First-principles data

Crystal & Space group & Case & Functional & Remark & Result \\
\hline
HgI4SnTl2 & C2/m, no. 12 & (010) slab, 9.3 Å thin film & HSE06 & - & electron affinity 3.06 eV \\
Ge2N8Si3Sn & Pm, no. 6 & neutral Ge monovacancy (site 2 of 2), 28-atom simulation cell, with respect to the elemental phases & MACE-MPA-0 (machine-learned potential) & - & formation energy 8.02 eV \\
Au4CaPdPt & I-4m2, no. 119 & - & r²SCAN & - & density 14.46 g/cm³; mean distance to the nearest neighbour 2.785 Å; lattice constant a 6.911 Å; lattice constant c 5.430 Å; mean distance from Pd to its 10 nearest neighbours 2.811 Å; mean distance from Pt to its 10 nearest neighbours 2.811 Å \\
Ir3W & Pm-3m, no. 221 & - & PBEsol & - & calculated band gap 0.00 eV \\
AsIn2P & P-6m2, no. 187 & - & r²SCAN & - & volume 22.2 Å³ per atom \\
CaCu2Si & R-3m, no. 166 & (10-10) slab, 5.9 Å thin film & r²SCAN & - & work function 3.76 eV \\
InO4Ru & P2/c, no. 13 & (001) slab, 7.8 Å thin film & PBEsol+DMFT & not the ground state & largest lasting moment of a d shell in the paramagnet 2.360 μB; largest instantaneous moment of a d shell 2.675 μB \\
AgAuPd10 & P4/mmm, no. 123 & - & HSE03 & doubtful: it includes the strain energy of another functional's geometry & energy of mixing from Pd5Au and Pd5Ag in the P4/mmm structure -3.623 meV/atom \\